DFT results

IrGaAl4 (I41/amd), (010) slab, 10.5 Å slab by PBEsol -> density of states within about 0.2 eV of the Fermi energy 0.391 states/eV per atom
TaPd5Zn4 (P4/mmm), (110) slab, 8.0 Å slab by HSE06 -> density of states within about 0.2 eV of the Fermi energy 0.373 states/eV per atom
MgMnSi (P4/nmm), (100) surface, 5.7 Å film by HSE06 -> density of states within about 0.2 eV of the Fermi energy 0.299 states/eV per atom, spin polarization near E_F 14.36 %
Ti8ZnSb2 (C2/m), (001) slab, 6.4 Å slab by r2SCAN -> density of states within about 0.2 eV of the Fermi energy 1.689 states/eV per atom
Sc4Pt2CuZn (R-3m), (11-20) slab, 6.9 Å slab by r2SCAN -> density of states within about 0.2 eV of the Fermi energy 0.761 states/eV per atom
Zr2Ag3 (P4/nmm), (100) surface, 5.2 Å film by mBEEF -> density of states within about 0.2 eV of the Fermi energy 0.890 states/eV per atom
TaRuCo (P63/mmc), (10-10) slab, 3.6 Å slab by HSE06 -> density of states within about 0.2 eV of the Fermi energy 0.604 states/eV per atom
Ta2WB2 (P4/mbm), (100) slab, 18.2 Å slab by WC -> density of states within about 0.2 eV of the Fermi energy 0.384 states/eV per atom
Ni8SnAs2 (P-1), (001) slab, 18.0 Å slab by HSE12s -> density of states within about 0.2 eV of the Fermi energy 0.400 states/eV per atom
RuCo2PtAl4 (R-3m) by MS-PBEl -> density of states within about 0.2 eV of the Fermi energy 0.448 states/eV per atom
Ag3Al (R-3m), (11-20) surface, 7.2 Å film by r2SCAN -> density of states within about 0.2 eV of the Fermi energy 0.256 states/eV per atom
Ta5Mn4Rh (P4/mmm) by vdW-DF-cx -> density of states within about 0.2 eV of the Fermi energy 0.650 states/eV per atom
titanium(II) selenide (P-6m2), (11-20) slab, 11.8 Å slab by PBEsol -> density of states within about 0.2 eV of the Fermi energy 0.670 states/eV per atom
Mg4Au2In (R-3m), (10-11) slab, 11.9 Å slab by r2SCAN+SOC -> density of states within about 0.2 eV of the Fermi energy 0.425 states/eV per atom
CaRh2Al2 (P4/nmm), (100) slab, 6.4 Å slab by LDA -> density of states within about 0.2 eV of the Fermi energy 0.463 states/eV per atom
SrMgAgSn2 (I-4m2), (100) surface, 11.5 Å film by PBEsol -> density of states within about 0.2 eV of the Fermi energy 0.323 states/eV per atom
Y4AgZn (P4/mmm), (101) surface, 10.2 Å film by vdW-DF3-opt2 -> density of states within about 0.2 eV of the Fermi energy 1.448 states/eV per atom
ordered Sn0.25Ge0.75 (Imm2), (010) slab, 20.5 Å slab, dangling bonds saturated with H by PBEsol -> density of states within about 0.2 eV of the Fermi energy 0.040 states/eV per atom
Zr2ZnSi (Amm2), (010) slab, 5.7 Å slab by PBEsol -> density of states within about 0.2 eV of the Fermi energy 1.086 states/eV per atom
ordered V2In0.5Al0.5C (P-6m2) by HSEsol -> density of states within about 0.2 eV of the Fermi energy 0.449 states/eV per atom
YNiZn3 (P21/m) by r2SCAN-L -> density of states within about 0.2 eV of the Fermi energy 0.631 states/eV per atom
PdAuAg (C2) by r2SCAN+SOC -> density of states within about 0.2 eV of the Fermi energy 0.304 states/eV per atom
Au3Ag4Sn2 (C2/m), (100) slab, 8.9 Å slab by LDA (remark: doubtful) -> density of states within about 0.2 eV of the Fermi energy 0.302 states/eV per atom
Sc2Zr2N3 (C2/m), (001) slab, 5.4 Å slab by SOGGA -> density of states within about 0.2 eV of the Fermi energy 0.871 states/eV per atom